Calculated properties

At the DFT (r2SCAN) level, B2 ruthenium monosilicide shows a Ru 4d PDOS per atom integrated over occupied states of 7.6, an E_F-referenced center of mass of the occupied Ru 4d partial DOS of -3.75 eV, a Si 3p PDOS per atom integrated over occupied states of 2.5 and an E_F-referenced center of mass of the occupied Si 3p partial DOS of -5.77 eV.